[harmonic transition-state theory on rev-vdW-DF2] reaction Si3H8* + F* → SiH3SiH2SiH2* + HF* on Ru/Si-terminated CsCl-type RuSi(110) precovered with 12.3 F per nm², 0.97 nm² of surface per periodic cell (remark: this method missed its lab check on clean surfaces' barriers; the surface itself rearranges; the layer rearranges into a lower form than its reference; an adsorbed state may be short-lived; it may split as it lands; the layer has a lower arrangement that the search missed; the barrier may be too high, as the path starts above the reactants' lowest state; may include a further rebuilding of the surface): log10 of the forward rate constant in s⁻¹ (200 °C, per site at unit coverages) = -5.7, log10 of the forward rate constant in s⁻¹ (300 °C, per site at unit coverages) = -2.7, log10 of the forward rate constant in s⁻¹ (400 °C, per site at unit coverages) = -0.6
[HSE06 at r2SCAN's lattice] zinc-blende SiGe, (Ga_Si + P_Ge) complex, an ordered alloy, charge 0, C3v symmetry, local vibrational mode: the 2nd highest of 4, mainly a stretch of Ga-P, in a phonon gap (remark: its lab check passed, but had no case like this): harmonic wavenumber (64-site cell, one k-point) = 300 cm-1
[RPBE on r2SCAN geometries] Sn on Nb's site in amorphous NbN, mean over sites (remark: not checked against measurements; a learned potential made the glass; some hops differ from the host atom's; sites were chosen for an easy hop of the host's atom): binding energy to a neighbouring Nb vacancy (positive if they attract) = 0.33 eV, activation energy of the vacancy hop relative to Nb's own (barrier difference less binding) = -1.34 eV
[LC-ωPBE-D3(BJ)/SMD//B3LYP-D4] aqueous-phase HF attack cleaving the Ta–N linkage of the TaO(OH)2-NHTaO(OH)2 cluster representing an oxidized tantalum nitride surface, explicit solvation by 3 further H2O, 1 mol dm⁻³ etchant, mechanism in which the metal first coordinates the new ligand (remark: this method missed its lab check; the metal has fewer neighbors than in many solids, so may react far more easily than its film; the metal may hold too few waters; ωB97M-V's barriers on metals are below measured ones; forms with a further bridge, which can be much lower, were left out): Gibbs energy barrier at 25 °C (largest rise from the reactants or any minimum reached first) = 57.8 kJ/mol, log10 of the Eyring rate per bond in s⁻¹ (25 °C, 1 mol/L of etchant) = 2.7